bixbyite indium(III) oxide (Ia-3), substitutional N impurity at the O site (NO), charge 0, spin 1/2, about C1 symmetry, nucleus: In with 5 O at 2.10 to 2.21 Å and 1 N at 2.48 Å, 2.48 Å from the atom with the most spin / DD-PBE0 on HSE06 geometries (remark: the isotropic part lacks core polarization) / A_iso(¹¹⁵In) -190 MHz / anisotropic ¹¹⁵In hyperfine interaction constant b (A∥ = a + 2b) 16.5 MHz